Computed values

compound; space group; case; functional; remark; result
Hf2Zr4Pb2SnC4; P-6m2; -; r2SCAN meta-GGA; -; computed electronic band gap 0.00 eV
NaBa2Sc2Os6Si6; I4/mmm; -; r2SCAN meta-GGA; -; mean atomic volume 21.3 Å3/atom
CsLi2Ba4As3; P-3m1; -; r²SCAN+rVV10; -; mean atomic volume 41.0 Å3/atom
SrPbAlTaO6; F-43m; -; r2SCAN meta-GGA; -; "calculated density 8.32 g/cm^3; decomposition energy ΔEd (compound minus competing phases) 23 meV per atom; cohesive energy per atom 6.22 eV atom⁻¹"
CsRe12Si10Sb2; P4/mmm; -; r2SCAN meta-GGA; -; E_f -0.08 eV atom⁻¹
Ti2V4O13; C2/m; -; r2SCAN meta-GGA; -; bulk modulus 177 GPa
HgZnGa3As3Se2; Cc; -; r2SCAN meta-GGA; -; computed smallest direct gap 0.80 eV
full-Heusler LuCo2Sn; -; (1 1 0) surface; r2SCAN meta-GGA; on (110), next to Co and Lu; dissociative chemisorption energy of NH3 with fragments on neighbouring sites at the r²SCAN level -1.56 eV
L10 MnPt; -; (1 0 1) surface; r2SCAN meta-GGA; -; workfunction 4.92 eV
ScRhO3; R3c; -; HSE06 hybrid DFT; -; mean atomic volume 11.0 Å3/atom
Pb2Bi2O4Te; I4/mmm; orbitals: Bi O Pb Te; r²SCAN+rVV10; -; "Pb p contribution to the monolayer valence band maximum 0.00 %; relative Te-s weight at the valence band edge of the isolated layer 0.00 %; Te p contribution to the monolayer valence band maximum 98 %; Bi s-projected share of the lowest unoccupied states of the isolated monolayer 1 %; Bi p-orbital character of the CBM in the freestanding monolayer 65 %; O s-projected share of the lowest unoccupied states of the isolated monolayer 10 %"
Zr4Ni4SnGe3; P-43m; (3 1 1) surface, no spin; r²SCAN+rVV10; may be polar; surface formation energy 2.47 J/m²
Nb22Se5S6; C2/m; -; r2SCAN meta-GGA; -; bulk modulus 95 GPa
Ca3(PO4)2; P-1; (-1 1 1) surface; r2SCAN meta-GGA; -; surface formation energy 0.72 J/m²
MnSn4O4(PO4)5; P1; -; HSE06 hybrid DFT; -; computed electronic band gap 1.69 eV
Tl4ScIn3Se8; R-3m; -; r²SCAN+rVV10; -; mean atomic volume 26.5 Å3/atom
TiTaB3; Cmcm; (111) surface; r2SCAN meta-GGA; -; surface formation energy 3.34 J/m²
CsCuTeS3; P213; -; r²SCAN+rVV10; -; "G 4 GPa; elastic modulus (E) 10 GPa"
Cs2Cd3Te4; Ibam; -; r²SCAN+rVV10; -; "G 10 GPa; elastic modulus (E) 26 GPa"
TlInCl2; P4mm; (310) surface; r²SCAN+rVV10; -; surface formation energy 0.30 J/m²
Li2CdGeO4; I-42m; -; QSGW; -; minimum direct band gap (QSGW) 6.49 eV
BaY3Si8CN13; P3; -; r²SCAN0; -; net magnetic moment μ 0.00 Bohr magnetons per atom
Zn2TiO4; P4122; -; HSE06 hybrid DFT; -; net magnetic moment μ 0.00 Bohr magnetons per atom
BiFeO3; R-3; -; r²SCAN+U+rVV10; -; "G 33 GPa; elastic modulus (E) 82 GPa"